InNaCl$_3$ (space group R3)
functional: r2SCAN+rVV10
mean electron effective mass: 2.00 m_e